Computed values

rubidium chromium uranium oxide (RbCrUO6) in No. 14 by r²SCAN+U → average Bader volume of Rb 26.9 Å^3, average Bader volume of Cr 7.1 Å^3, average Bader volume of U 14.2 Å^3, average Bader volume of O 16.3 Å^3
TiZn2 in Fd-3m by DFT-r2SCAN → average Bader volume of Ti 12.8 Å^3, average Bader volume of Zn 15.7 Å^3